crystal; case; theory; remark; peak cross-section of the O K-edge absorption (1st of 2 peaks) [Mb]; peak cross-section of the O K-edge absorption (2nd of 2 peaks) [Mb]
a-InGaZnO4; "O atom (of a hydroxyl; neighbours Ga at 1.98 Å (which has 5 O), In at 2.21 Å (5 O), In at 2.54 Å (6 O); H at 0.975 Å; 0.98 Å from the defect) at interstitial H (charge +1; as a hydroxyl; nearest metals Ga at 2.5 Å, In at 2.7 Å, In at 2.8 Å, Ga at 3.1 Å and In at 3.1 Å), spectrum broadened by 1 eV, photon energies calibrated using the experimental ZnO peak"; LAK with a full core hole on r2SCAN geometries; "not checked against measurements; a learned potential made the glass"; 1.86; 0.40